Simulation summary

MS1 predicts that rhombohedral Al2 As2 Ga4 N3 P1 (R3, rhombohedral) has a D(E) averaged from about 0.4 eV below to about 0.4 eV above E_F of 0.092 states/eV per atom.
WC predicts that a (111)-cut slab of Rh3 Ta1 (~11 Å thick, outermost Rh replaced by Pd) has a WF of 5.0 eV.